Computed values

| compound | system | method | remark | result |
|---|---|---|---|---|
| clean TiN (100) facet | reaction Ru(cymene)(chd) → Ru(cymene)* + chd* (Ru(cymene)(chd) = (1,3-cyclohexadiene)(p-cymene)ruthenium) at a full inhibitor layer of aniline (bound by aniline → C6H6N* + ½ H2; 4.5 per nm²), A = 1.78 nm², P = 10 Pa | transition-state theory on rev-vdW-DF2//r2SCAN+rVV10 | not checked against measurements; a surface atom is drawn up, over an unknown barrier; from a constrained structure, not a true saddle; the final products' energy is unknown; with estimated vibrations | log10(net TOF / s⁻¹) at 150 °C, without competing reactions -70.5; log10(net TOF / s⁻¹) at 250 °C, without competing reactions -57.5; log10(net TOF / s⁻¹) at 350 °C, without competing reactions -48.6 |
| SiOCH, modeled as methylated amorphous SiO2 with 2.8 Si-CH3 and 1.4 OH per nm² | reaction [C9H17N2]* + Ru(tmm)(CO)3 → [C9H17N2]Ru(tmm)(CO)2* + CO (Ru(tmm)(CO)3 = tricarbonyl(trimethylenemethane)ruthenium) at a full inhibitor layer of 1,3-diisopropylimidazol-2-ylidene (bound by IiPr + H* → C9H17N2*; 0.7 per nm²), A = 1.45 nm², P = 10 Pa | transition-state theory on HSE06-D3(BJ)//r2SCAN+rVV10 | not checked against measurements; a higher saddle may lie on the way; an upper limit; from a constrained structure, not a true saddle; one patch of a glass that a learned potential made; the slab may have a lower form; with estimated vibrations | Arrhenius activation energy referenced to the adsorbed state at 250 °C 2.71 eV; decadic logarithm of the rate coefficient in s⁻¹ for reaction out of the adsorbed state at 250 °C -13.0; decadic logarithm of the reaction probability per incident molecule at 250 °C -25.6 |
| OH-terminated amorphous HfO2 (6.7 OH nm⁻²) | reaction O-H* + Mo(NtBu)2(NMe2)2 → O-Mo(NtBu)2(NMe2)* + HNMe2 (Mo(NtBu)2(NMe2)2 = bis(tert-butylimido)bis(dimethylamido)molybdenum), A = 2.39 nm², P = 10 Pa | transition-state theory on r2SCAN+rVV10 | this method missed its lab check on sticking probabilities; one patch of a glass that a learned potential made | Arrhenius activation energy referenced to the adsorbed state at 250 °C 0.20 eV; log10 of the prefactor of the reaction from the adsorbed state in s⁻¹ at 250 °C 13.3; decadic logarithm of the rate coefficient in s⁻¹ for reaction out of the adsorbed state at 250 °C 11.4; log10(k_−1/s⁻¹) for the reverse step at 250 °C 6.1; decadic logarithm of the reaction probability per incident molecule at 250 °C 0.0 |
| bare Ru(0001) slab | reaction [C5H6O2]H* + Ru(acac)2(CO)2 → [C5H6O2]Ru(acac)(CO)2* + Hacac (Ru(acac)2(CO)2 = bis(acetylacetonato)dicarbonylruthenium) at a full inhibitor layer of acetylacetone (enol) (bound by Hacac → C5H7O2* + ½ H2; 2.5 per nm²), A = 1.57 nm², P = 10 Pa | transition-state theory on r2SCAN+rVV10 | not checked against measurements; an unconfirmed saddle; the separated products may be too high; with estimated vibrations | log10(net TOF / s⁻¹) at 150 °C, without competing reactions -21.1; log10(net TOF / s⁻¹) at 250 °C, without competing reactions -17.7; log10(net TOF / s⁻¹) at 350 °C, without competing reactions -15.4 |
| bare Cu(111) slab | reaction [C7H5O2]* + HfCl4 → Cl* + [C7H5O2]HfCl3* at a full inhibitor layer of benzoic acid (bound by PhCOOH → C7H5O2* + ½ H2; 5.4 per nm²), less one molecule per cell,, surface cell area 1.48 nm² | rev-vdW-DF2//r2SCAN+rVV10 | not checked against measurements | ΔE_rxn (separated reactants → adsorbed products) -0.73 eV |
| bare W(110) slab | AlCl3 adsorbed on a full inhibitor layer of aniline (bound by aniline → C6H6N* + ½ H2; 2.7 per nm²), surface cell area 1.48 nm² | transition-state theory on optB88-vdW//r2SCAN+rVV10 | not checked against measurements; with estimated vibrations | Arrhenius desorption activation energy of the intact molecule at 250 °C 1.63 eV; log10 of the rate coefficient for molecular desorption in s⁻¹ at 150 °C -2.8; log10 of the rate coefficient for molecular desorption in s⁻¹ at 250 °C 1.0; log10 of the rate coefficient for molecular desorption in s⁻¹ at 350 °C 3.5 |